DFT results

formula  symmetry  system  method  remark  magnetization M [Bohr magnetons per atom]
Ni3CoFe3  R3m, No. 160  (11-20) surface plane, 4.9 Å thick layer  PBEsol  -  1.73
Co2RuScC  P4/mmm, No. 123  -  PBEsol  -  0.19
MoCu2Cl6  R-3, No. 148  sheet, 2-layer slab  rev-vdW-DF2  -  0.22
Co5Cr  Cm, No. 8  (010) surface plane, 6.2 Å thick layer  r2SCAN  doubtful: the cells may be in different spin or electronic states, so their differences needn't come from the stated change  2.12
Pt6Co6WMoTi2  I-42m, No. 121  -  PBEsol  -  0.36
BaNi3  R-3m  (11-20) surface, 4.1 Å film  PBEsol  -  0.30
NpO2  Fm-3m, No. 225  (110) surface plane, 5.6 Å thick layer  r2SCAN  -  1.00
TiMn2Pt3  Cmmm  (010) surface, 17.7 Å film  LDA  not the ground state  1.17